Computed values

* In3Al2PAs4 (Imm2): DFT-PBEsol formation energy -0.29 eV per atom
* Mn6IrCo (#187), Co-site Zn, 1 of 6 replaced: r2SCAN+rVV10 substitutional energy -0.05 eV